Computed values

Calculations on V2Ru4GaSi [#131] with LDA (VWN) yield a density of states within about 0.4 eV of the Fermi energy of 0.697 states/eV per atom and a highest spin moment of any atom of 0.000 μB.
Calculations on a neutral Pd-on-Ag antisite in CaPd2Ag4 [I4/mmm] (28-atom cell) with WC yield a density of states within about 0.4 eV of the Fermi energy of 0.372 states/eV per atom.
Calculations on CrAu12Ag3 [#123] with r2SCAN yield a density of states within about 0.4 eV of the Fermi energy of 0.318 states/eV per atom, a spin polarization near the Fermi level of 4.39 % and a highest spin moment of any atom of 3.985 μB.
With r2SCAN, we obtain for Pd3AgCu2 [P4/mmm] a density of states within about 0.4 eV of the Fermi energy of 0.949 states/eV per atom.